Simulation summary

Crystal & Symmetry & System & Method & Remark & Result \\
\hline
o-HfO$_2$ & Pca2$_1$ & V$_{\mathrm{O}}$-V$_{\mathrm{O}}$ pair, charge +1, spin 1/2, on the O site with 3 Hf at a mean 2.10 Å and the O site with 4 Hf at a mean 2.18 Å, about C1 symmetry, nucleus: O with 3 Hf at 2.05 to 2.16 Å, 2.11 Å from the atom with the most spin & r2SCAN on HSE06 geometries & the electron may be partly the host's own; in a test radical the isotropic part was over 25% off the all-electron value & isotropic hyperfine parameter a for ¹⁷O -12.7 MHz; ¹⁷O anisotropic HFCC A$_{aniso}$ (A∥ = A$_{iso}$ + 2A_aniso) -3.34 MHz \\
gas-phase dissociation Te(iPr)2⁺ → Te(iPr)⁺ + iPr & - & - & ωB97M-V//ωB97X-D3(BJ) & not checked against measurements & ΔE of dissociation at 0 K 2.69 eV \\
tetragonal rutile SnO$_2$ & - & point defect Zn$_{\mathrm{Sn}}$, BTE-RTA, T = 300 K, q = -2, n$_{def}$ = 1e20 cm⁻³, carrier-phonon scattering not included & HSE06 (partly with r2SCAN force constants) + T-matrix and Boltzmann transport & the same calculation in r2SCAN missed its lab check on dopants that give free carriers; the defect's scattering is probably a little low; the change in the bonds probably reaches beyond the atoms calculated & phonon frequency at 50% thermal conductivity accumulation 2.8 THz; phonon mean-free-path threshold below which 50% of heat conduction occurs 84 nm \\
α-cristobalite SiO2(101) with 4.9 single silanols per nm² & - & etch step (*O)3Si(OH) + H2O(g) → (*O)2Si(OH)2 + *OH (H2O breaking the Si-O back bond), 1.63 nm² cell & rev-vdW-DF2//r2SCAN+rVV10 & not checked against measurements & adsorption energy E$_{ads}$ prior to reaction, with negative values for exothermic adsorption -0.68 eV; reaction energy relative to the separated reactants 0.44 eV; lowest reaction energy found among the sites, separated reactants to product -0.06 eV \\
amorphous InGaZnO4 (cooled at 3 K/ps) & - & O atom (neighbours Ga at 1.87 Å (which has 5 O), Ga at 1.89 Å (4 O), Zn at 2.00 Å (4 O), In at 2.24 Å (6 O)), defect-free, quenched sample 8 & r2SCAN ΔSCF & not checked against measurements; a learned potential made the glass & O 1s core-level binding energy shift relative to the O average in the defect-free film 0.82 eV \\
isolated Nb⁰–Ir⁰ atom pair & - & state: lowest found, energy reference: free atoms & scalar-relativistic PBE0 & not checked against measurements; lacks spin-orbit coupling, which matters here & E$_{int}$ at R = 1.1 Å 137.6 eV; E$_{int}$ at R = 1.2 Å 82.19 eV; E$_{int}$ at R = 1.3 Å 47.70 eV; E$_{int}$ at R = 1.4 Å 26.19 eV; E$_{int}$ at R = 1.5 Å 12.95 eV; E$_{int}$ at R = 1.6 Å 4.913 eV \\
LiPd & P$\bar{6}$m2 & relaxed using the r2SCAN functional & r2SCAN + Boltzmann transport with a constant mean free path & this method missed its lab check; so anisotropic that a polycrystal's value can lie far from the mean & apparent carrier conc. n$_{Hall}$ at 295 K (from magnitude of avg. R$_H$) 3.59 ×10²² cm⁻³; μ$_H$/λ at 295 K (mean free path λ in nm) 1.46 cm² V⁻¹ s⁻¹ \\
aqueous-phase reaction between H$_2$O$_2$ and SiH(GeH$_3$)(SiH$_3$)$_2$ forming H$_2$O and SiH(GeH$_3$)(SiH$_3$)(OSiH$_3$) & - & 1 M in pure H2O, no dissociation, no explicit solvent waters & ωB97M-V/SMD//B3LYP-D4 & checked against only a few measurements & Gibbs free energy change for the reaction at 25 °C -479.7 kJ mol⁻¹; reaction electronic energy -494.3 kJ mol⁻¹ \\
bare AlN(10-10) & - & surface Al atom (bonded to 3 N and H; 0.1 Å below the adsorbate-free surface's top heavy atom) beside reacted SiHMe3 (split into C2H7Si (on Al and N) and CH3 (on Al)), coverage 1.08 per nm² & HSE06 ΔSCF on r2SCAN+rVV10 geometries & its lab check passed, but had no case like this; its calibration, in a metal, may not carry over; other products may be lower & binding energy E$_b$ of the aluminum 2p3/2 level with respect to the vacuum level of the surface without adsorbates (calibrated to one measured line) 77.85 eV \\
tetragonal P42/nmc ZrO$_2$ with Al substituting 6.25% of the cation sites and charge-compensating vacancies on 1.56% of the O sites & - & in-plane cell vectors of the polar phase's (111) plane scaled by -2% biaxial strain, own orientation of lowest energy, one special quasi-random Zr$_{30}$Al$_2$O$_{63}$ cell & LDA & the same calculation in r2SCAN+rVV10 missed its lab check & tr(ε^S)/3 (static, relative) 37.0; out-of-plane static permittivity at fixed strain, fourfold axis about 55° from the film normal 44.3; lowest principal static dielectric constant at constant strain 20.8; intermediate principal value of the clamped static dielectric tensor 36.3; largest principal low-frequency dielectric constant, clamped (fixed strain) 53.7 \\
isolated Al⁰–V⁰ atom pair & - & state: lowest found, energy reference: free atoms & scalar-relativistic ωB97M-V & not checked against measurements & E$_{int}$ at R = 0.15 Å 10384.4 eV; E$_{int}$ at R = 0.2 Å 5932.8 eV; E$_{int}$ at R = 0.25 Å 3747.7 eV; E$_{int}$ at R = 0.3 Å 2563.1 eV; E$_{int}$ at R = 0.35 Å 1761.5 eV; E$_{int}$ at R = 0.4 Å 1227.1 eV \\
tungsten (110) surface, bare before adsorption, with 21.2 × 10¹⁴ O atoms/cm² adsorbed & - & reaction 1/2 O2(g) → O(surface), simulation cell with a 0.85 nm² cross-section parallel to the surface & RPBE//r2SCAN+rVV10 & r2SCAN+rVV10 missed its lab check; a rebuilt layer, which a real surface needn't reach; this coverage is unstable against its neighbours, or a lower structure was missed & integral reaction energy at this coverage, averaged from zero coverage -3.01 eV; coverage-averaged reaction energy, 14.2 nm⁻² → this coverage -1.95 eV \\